- tetragonal Ca3La2Fe2Nb2As2N6S [#139], double counting: fixed, bands: r2scan, kelvin: 600: r2SCAN+DMFT at 600 K with a fixed double counting, paramagnetic band gap of the paramagnetic state from DMFT 0.0 eV, maximum persistent local magnetic moment along one axis in the paramagnetic state (DMFT) 0.52 Bohr magnetons, largest single-axis instantaneous local moment from dynamical mean-field theory 1.87 Bohr magnetons
- triclinic CuMgOF2 [#1]: r2SCAN meta-GGA calculated band gap Eg 0.74 eV
- cubic Si5P6H14 [#199]: r2SCAN meta-GGA E_f -0.04 eV/atom
- orthorhombic KBa2SrCrTiRu2O12 [#67]: r2SCAN meta-GGA bulk elastic modulus 174 GPa
- monoclinic BaSnNbN3 [#5]: r2SCAN meta-GGA magnetization M 0.00 μB per atom
- cubic ScPtAs [#216], (100)-oriented surface: r2SCAN meta-GGA work function Φ 4.09 eV
- monoclinic YCoGaTe5 [#12]: r2SCAN+rVV10 (remark: the magnetic order is undecided) energy change from FM to the most stable non-FM ordering -2 meV per magnetic atom
- tetragonal Y2RuO4F [#87]: r2SCAN meta-GGA cell volume per atom 13.0 Å³/atom
- hexagonal AuCAs [#186]: r2SCAN+rVV10 E_f 0.46 eV/atom
- trigonal SrMnO2 [#156], (10-12)-oriented surface: r2SCAN+U (remark: may be polar) surface energy γ 0.82 J/m^2
- triclinic Y2NbS5 [#1]: r2SCAN+rVV10 cell volume per atom 19.9 Å³/atom
- Ba2Ru3O8 [C2/m]: HSE06 hybrid DFT calculated band gap Eg 1.93 eV